DFT results

SnGe2O6 (C2) by rigid-ion Morse (force field) => modulus of rigidity (Hill average) 13.57 GPa, E_Hill 27.81 GPa, largest normal-mode wavenumber at the simulation cell's Brillouin-zone center 1009 cm^-1, Voigt-Reuss-Hill Poisson ratio ν_VRH 0.025, polycrystalline longitudinal sound velocity 2.757 km s⁻¹, polycrystalline transverse sound velocity 1.925 km s⁻¹
spinel MgIn2O4 (Fd-3m) by SevenNet-0 (machine-learned potential) => modulus of rigidity (Hill average) 49.52 GPa, E_Hill 131.5 GPa, C11 177.5 GPa, C12 102.2 GPa, C44 59.51 GPa, Voigt-Reuss-Hill Poisson ratio ν_VRH 0.328
ordered Si0.125Ge0.875 (P-43m) by PBE => modulus of rigidity (Hill average) 47.16 GPa, E_Hill 112.9 GPa, ΔE_mix vs. Fd-3m Si and Fd-3m Ge 9.571 meV per atom, Voigt-Reuss-Hill Poisson ratio ν_VRH 0.197, empirically predicted hardness HV 7.121 GPa, polycrystalline longitudinal sound velocity 5.138 km s⁻¹
Sn5SiGe6 (P31m) by PET-OMAD-S (machine-learned potential) => modulus of rigidity (Hill average) 26.19 GPa, E_Hill 67.34 GPa, largest normal-mode wavenumber at the simulation cell's Brillouin-zone center 354.2 cm^-1, excess enthalpy over a mechanical mixture of P63mc SiGe and P63mc SnGe 7.262 meV per atom, Voigt-Reuss-Hill Poisson ratio ν_VRH 0.285, empirically predicted hardness HV 3.955 GPa